First-principles data

Compound  Case  Method  Remark  Cu 2p3/2 BE (vs. E$_{F}$, one-point calibration to experiment) [eV]  ΔBE(Cu 2p3/2) vs. the substrate peak [eV]
pristine Cu(111)  surface Cu atom (bonded to 9 Cu, and to S of the adsorbate; 0.1 Å above the adsorbate-free surface's top heavy atom; one of 3 alike) beside reacted COS (split into CO (on Cu) and S (on Cu)), at a coverage of 1.14/nm²  PBEsol ΔSCF on r2SCAN+rVV10 geometries  its lab check passed, but had no case like this; other products may be lower  932.75  -0.06